[r2SCAN meta-GGA] Ag4 Ge1 S6 Si1 in Cm: mean distance from S to its nearest neighbour = 2.166 Å
[HSE06+D3] Al1 Na1 P2 S5 Se1 in P1: mean distance from S to its nearest neighbour = 2.029 Å